Computed values

| Crystal | Symmetry | System | Method | Remark | Result | lab value |
|---|---|---|---|---|---|---|
| ScSb (scandium antimonide) | - | (001)-cut slab, with a thickness of about 12 Å | PBE | - | cell length a 4.156 Å; ⟨d_NN⟩ 2.904 Å; height difference Δz between the highest and lowest atoms 9.152 Å | - |
| NbAs (niobium arsenide) | P-6m2, no. 187 | - | PBE | - | cell length a 3.421 Å; c lattice constant 3.491 Å | - |
| (001)-oriented monoclinic zinc tungstate surface | - | film thickness 7.4 Å | PBE | doubtful: it includes the strain energy of another functional's geometry | surface energy per unit area 0.9 J/m2 | - |
| (100)-oriented AgCuIn4 surface | I422, no. 97 | film thickness 13.5 Å | PBEsol | doubtful | electronic DOS in a window of about ±0.2 eV centered on the Fermi energy 0.416 states/eV per atom | - |
| HfZrSnSe6 | P3m1, no. 156 | Br_{Se} (site 1 of 6), 1 of 24 replaced | PBE+D3(BJ) | - | calculated energy of the lowest unoccupied state relative to the highest occupied state 0.000 eV | - |
| CuGaAl | - | (110)-cut slab, about 8 Å thick, with zinc in place of the outermost aluminum | PBE | - | electron work function 4.3 eV | - |
| CaSi2 (calcium disilicide) | - | (11-20)-cut slab, about 12 Å thick, with lanthanum in place of the outermost calcium | PBEsol+D3(BJ) | - | electron work function 3.8 eV | - |
| (001)-oriented TaMo2 surface | Cmcm, no. 63 | film thickness 4.5 Å | PBEsol | doubtful | electronic DOS in a window of about ±0.2 eV centered on the Fermi energy 1.037 states/eV per atom | - |
| Au3Zn (R2) | - | - | rSCAN | - | electronic DOS in a window of about ±0.4 eV centered on the Fermi energy 0.210 states/eV per atom | - |
| TiNb2Al9 | C2/m | - | LDA | - | cell length a 13.70 Å; unit-cell parameter b 5.363 Å; c lattice constant 5.033 Å | - |
| (110)-oriented TiVMnFe surface | P4mm, no. 99 | film thickness 4.1 Å | PBE | doubtful | electronic DOS in a window of about ±0.2 eV centered on the Fermi energy 1.346 states/eV per atom | - |
| (11-20)-oriented wurtzite indium antimonide surface | - | film thickness 9.2 Å | HSE06 | - | VBM depth below vacuum 5.1 eV | InSb (F-43m): ionisation energy = 4.9 eV |